According to r2SCAN+rVV10, monoclinic BaAg2SnSe2S2 in No. 5 has a theoretical band gap of 0.5 eV.
At the r2SCAN meta-GGA level, tetragonal SrCaGa2N2 in No. 99 shows a theoretical band gap of 0.0 eV.